When AgBiO<sub>2</sub> (R-3m, rhombohedral) is calculated with r2SCAN, the average electron effective mass is 0.45 m_e.
We ran r2SCAN on BiCl<sub>6</sub>K<sub>3</sub> (Fm-3m, cubic) and found that its average electron effective mass is 0.71 m_e.
When HfO<sub>8</sub>TiZr<sub>2</sub> (I-4, tetragonal) (uniaxial strain ε = +3% along [001]) is calculated with PBE, the average electron effective mass is 2.96 m_e.
We ran PBE on MgO<sub>6</sub>Sr<sub>2</sub>W (P4/mcc, tetragonal) (remark: doubtful) and found that its average electron effective mass is 1.52 m_e.
We ran PBE on AlNbO<sub>6</sub>Sr<sub>2</sub> (P4/mmm, tetragonal) (uniaxial strain ε = +0.75% along [100]) and found that its average electron effective mass is 0.40 m_e.
We ran GFN1-xTB (tight binding) on GeSi<sub>7</sub> (Pmm2, orthorhombic) and found that its average electron effective mass is 0.35 m_e.
When CdZnSSe (P3m1) (+1.5% biaxial strain in the (0001) plane, other dimensions held) is calculated with PBEsol+D3, the average electron effective mass is 0.09 m_e.
We ran PBE on fluorite O<sub>2</sub>Zr and found that its average electron effective mass is 0.83 m_e.
Measurements on unstrained CSi (6H, P63mc) find an electron mass of 0.69 m_e. We ran PBEsol on moissanite-6H (CSi) (under biaxial strain of -0.8% in the (0001) plane) and found that its average electron effective mass is 0.50 m_e.
As measured, GaP (F-43m) has an electron mass of 0.25 m_e (n-type, cyclotron mass, B along [100], pulsed-field cyclotron resonance). When zinc-blende GaP (F-43m) (-1% biaxial strain in the (110) plane) is calculated with PW91 (remark: doubtful), the average electron effective mass is 0.19 m_e.
We ran MS2 on BrF<sub>2</sub>Na (R-3m, rhombohedral) and found that its average electron effective mass is 0.90 m_e.
We ran vdW-DF-cx on Ni<sub>3</sub>Rb<sub>2</sub>S<sub>4</sub> (Fmmm, orthorhombic) (-2.25% strain along the [010] axis, no transverse cell relaxation) and found that its average electron effective mass is 1.10 m_e.
We ran PBE on BeMgSe<sub>4</sub> (P2<sub>1</sub>/c, monoclinic) (remark: doubtful) and found that its average electron effective mass is 0.61 m_e.
When BaCaSn2O6 (P4/mmm, No. 123) (constrained to the SrCaSn2O6 lattice) is calculated with PW91, the average electron effective mass is 0.19 m_e.
We ran PBE on MoO<sub>12</sub>W<sub>3</sub> (Pmm2, orthorhombic) ((001)-plane biaxial strain: +2.25%, cell clamped out of plane) (remark: doubtful) and found that its average electron effective mass is 0.24 m_e.
When HfO<sub>6</sub>Si<sub>2</sub> (C222, orthorhombic) is calculated with PBE, the average electron effective mass is 0.58 m_e.
When Ga2CS (R3m) is calculated with PBEsol, the average electron effective mass is 0.31 m_e.
When K2SeBr6 (Fm-3m) (+1% uniaxial strain along [110]) is calculated with LDA (remark: doubtful), the average electron effective mass is 0.26 m_e.
When natisite-type Li<sub>2</sub>O<sub>5</sub>SiTi (under biaxial strain of +1.5% in the (001) plane) is calculated with r2SCAN, the average electron effective mass is 2.43 m_e.
We ran PBE on ScAl3O6 (P-3m1) (at 12 GPa) and found that its average electron effective mass is 1.87 m_e.
We ran PBE on HfN<sub>8</sub>Si<sub>5</sub> (Pm, monoclinic) and found that its average electron effective mass is 0.94 m_e.
We ran PBEsol on Cs2SiSe3 (C2/m) (+3.6% shear strain between [001] and [010]) and found that its average electron effective mass is 1.21 m_e.
We ran LDA on Bi<sub>2</sub>GaO<sub>6</sub>Sc (R-3, rhombohedral) (under biaxial strain of -1% in the (0001) plane) and found that its average electron effective mass is 0.43 m_e.
When Ge<sub>3</sub>O<sub>8</sub>Si (Cmmm, orthorhombic) ((100)-plane biaxial strain: +1.5%, cell clamped out of plane) is calculated with r2SCAN, the average electron effective mass is 0.28 m_e.